Simulation summary

The (11$\bar{2}$0) surface of InGaAlP$_3$ (indium gallium aluminum phosphide) [P3m1] (slab thickness = 4.0 Å) was studied in DFT (PBEsol), where its calculated electronic band gap equals 1.91 eV. Within r2SCAN meta-GGA, the (110) surface of Hf$_2$TiC$_3$ (hafnium titanium carbide) [I4/mmm] (slab thickness = 9.0 Å) is found to have a mean nearest-neighbor separation of 2.199 Å, a z$_{max}$ − z$_{min}$ of the slab's atomic positions of 6.879 Å and a minimum interatomic distance of 2.092 Å. Re$_4$Y$_2$SiGeC$_2$ [Amm2] was studied in PET-OMat-S (machine-learned potential), where its atomic volume equals 16.0 Å³/atom. An isolated sheet of MoW$_2$S$_5$Se [Cm] (2-layer stack) was studied in r2SCAN meta-GGA, where its calculated electronic band gap equals 1.31 eV. Within DFT (PBE), SiO$_2$ [P1] is found to have a length of lattice vector a of 4.979 Å, a b of 7.168 Å and a c-axis lattice parameter of 7.172 Å. Within optB88-vdW, the (11$\bar{2}$0) surface of YAlO$_3$ (yttrium aluminum oxide) [R$\bar{3}$c] (slab thickness = 10.5 Å) is found to have an ionization potential (IP) of 6.70 eV. Within BLYP, the (11$\bar{2}$0) surface of Ti$_2$NO [R$\bar{3}$m] (slab thickness = 9.0 Å) is found to have a near-Fermi-level density of states (DOS, window half-width ≈ 0.2 eV) of 0.719 states/eV per atom. Within DFT (PBE), N substituting for O (next to 1 Ta) in Ba2FeTaO6 [P4/mmm] (8.33% N) is found to have a length of lattice vector a of 4.043 Å, a c-axis lattice parameter of 8.404 Å, a mean dopant–nearest-neighbour distance of 1.826 Å and a ΔV$_{atom}$/V$_{atom}$ of -0.128 %. Within DFT (PBEsol), Sn$_2$GeN$_4$ [P2$_1$/m] (remark: doubtful) is found to have a hole effective mass (harmonic mean over directions) of 4.247 m_e. BiSbSeTe$_2$ [P$\bar{1}$] was studied in r2SCAN+D3(BJ), where its length of lattice vector a equals 4.244 Å, its b equals 7.369 Å and its c-axis lattice parameter equals 10.57 Å. The (010) surface of SnSi2 [Imm2] (18.6 Å film, hydrogen-capped) was studied in HSE06@PBE, where its ionization potential (IP) equals 4.71 eV. The (001) surface of V-W compound VW$_2$ [Fmmm] (slab thickness = 13.0 Å) was studied in DFT (PBEsol), where its mean nearest-neighbor separation equals 2.586 Å, its z$_{max}$ − z$_{min}$ of the slab's atomic positions equals 10.59 Å and its minimum interatomic distance equals 2.557 Å. The (10$\bar{1}$0) surface of CdI2-type PdTe$_2$ (slab thickness = 14.2 Å) was studied in DFT-LDA, where its near-Fermi-level density of states (DOS, window half-width ≈ 0.2 eV) equals 0.389 states/eV per atom. As substituting for S (next to 2 Mo and 1 Re) in MoReS2Te2 [Imm2] (1 in 8) was studied in r2SCAN meta-GGA, where its near-Fermi-level density of states (DOS, window half-width ≈ 0.4 eV) equals 0.443 states/eV per atom. A substitutional indium impurity at the germanium site (5-fold site) in CaBe$_2$Ge$_2$ (calcium beryllium germanide) [Cmme] (site fraction 1/12) was studied in PET-OMAD-S (machine-learned potential), where its ΔE$_{sub}$ equals 1.25 eV. A neutral oxygen-site vacancy (next to 1 Cu, 2 Ga and 1 In) in Cu$_2$InGaO$_4$ (copper indium gallium oxide) [Pmma] (32 atoms/cell) was studied in HSE06 hybrid DFT, where its calculated largest gap near E$_F$ equals 2.176 eV and its calculated E$_{gap}$ (HOMO-LUMO) equals 2.176 eV. Within DFT (PBEsol), Pb substituting for Sc (site 1 of 2) in Sc2GaAlO6 [R3] (1 in 8) is found to have a length of lattice vector a of 5.157 Å, a c-axis lattice parameter of 13.75 Å, an average distance from the impurity site to the 6 nearest atoms of 2.326 Å and a ΔV$_{atom}$/V$_{atom}$ of 1.952 %. An isolated sheet of ZrPI [P3m1] (1 monolayer) was studied in HSE06 hybrid DFT (remark: doubtful), where its ionization potential (IP) equals 7.02 eV. Within DFT (PBE), an isolated sheet of Mn$_2$P$_2$S$_3$Te$_3$ [Cm] (1 monolayer) is found to have a near-Fermi-level density of states (DOS, window half-width ≈ 0.2 eV) of 0.311 states/eV per atom, a spin polarisation of the electronic states near the Fermi level of 38.48 % and a largest local magnetic moment (spin contribution) of 4.411 μ_B. The (101) surface of γ-AlTi [P4/mmm] (slab thickness = 13.9 Å) was studied in DFT (PBE), where its mean nearest-neighbor separation equals 2.787 Å, its z$_{max}$ − z$_{min}$ of the slab's atomic positions equals 11.72 Å and its minimum interatomic distance equals 2.753 Å. Within DFT (PBEsol), the (010) surface of ZrHfO4 [P21/m] (6.9 Å film) is found to have an electron affinity of 2.58 eV. The (11-20) surface of InGaPAs [R3m] (8.3 Å film) was studied in HSE06 hybrid DFT, where its calculated electronic band gap equals 1.86 eV. Within DFT-LDA, the (10$\bar{1}$0) surface of CuSe (copper selenide) [P6$_3$/mmc] (slab thickness = 10.1 Å) is found to have a near-Fermi-level density of states (DOS, window half-width ≈ 0.2 eV) of 0.770 states/eV per atom. Within rev-vdW-DF2, a sheet of NbWS4 [Cm] (2 layers) is found to have a cleaving energy of 0.46 J/m2.